Compound & Space group & System & Theory & Result \\
\hline
RbAg2VSe3S & P1 & - & DD-r²SCANH with spin-orbit coupling & excess of the least direct gap over the band gap by DD-r2SCANH 0.43 eV \\
Hg$_{2}$TlI & No. 139 & - & r²SCAN+rVV10 & volume 34 Å³/atom \\
Cs2RbAl2AsSe3 & Pnma & - & r²SCAN+rVV10 & shear modulus 12 GPa; Young's modulus 31 GPa \\
Y2RhAs2 & P63/mmc & (11-28) surface & r2SCAN & surface energy 1.1 J/m2 \\
RuIr$_{2}$Zn$_{9}$(0001) slab & No. 194 & - & PET-MAD & adsorption energy of whole CH4 by a learned potential, which relaxed the structures -0.18 eV \\
Ba$_{3}$AgRu$_{2}$O$_{9}$(10$\bar{1}$0) slab & No. 194 & - & r2SCAN & work function 4.0 eV \\
LiMg$_{2}$Al$_{2}$PTe$_{4}$ & No. 14 & - & r2SCAN & net magnetic moment 0.0 μB/atom \\
zinc-blende GeC & No. 216 & - & r2SCAN & formation energy 0.4 eV/atom \\
TiAuAl & P63/mmc & - & r2SCAN & shear modulus 63 GPa; Young's modulus 164 GPa \\
MnGe$_{2}$O$_{6}$ & No. 136 & - & r²SCAN+U+rVV10 & net magnetic moment 0.3 μB/atom \\
Rb$_{4}$Ca$_{3}$WO$_{8}$ & No. 194 & - & r²SCAN+rVV10 & density 5.03 g/cm³; energy above competing phases 105 meV/atom; cohesive energy 5.01 eV/atom \\
Ag$_{2}$CuPS$_{4}$ & No. 121 & - & HSE06 & calculated band gap 2.0 eV \\